Calculated properties

1. CaCd2ZnS4 (space group R3m): r²SCAN hole mass (harmonic mean over directions) 0.663 m_e
2. cubic Ag₃Ge (space group Pm-3m, No. 221): r²SCAN resistivity at 300 K 13.1 μΩ cm